DFT results

formula, system, functional, remark, result
reaction Ru(dmbd)* → Ru(CH3C(CH2)C(CH2)CH2)* + H* on Ru(10-15), "dmbd: 2,3-dimethylbutadiene", RPBE//rev-vdW-DF2, this method puts whole depositions too far uphill, reaction energy with each species adsorbed separately -0.50 eV
gaseous MoCl2Br3⁻, "triplet, anion of: tribromodichloromolybdenum", ωB97X-D3(BJ), -, Mo Hirshfeld charge 0.46 e; per-atom Cl Hirshfeld charge -0.23 e; lowest Br Hirshfeld atomic charge -0.38 e; highest net charge on an individual bromine atom from Hirshfeld population analysis -0.23 e; spin population (Hirshfeld) of the molybdenum atom 1.65; Hirshfeld ρs per Cl atom 0.05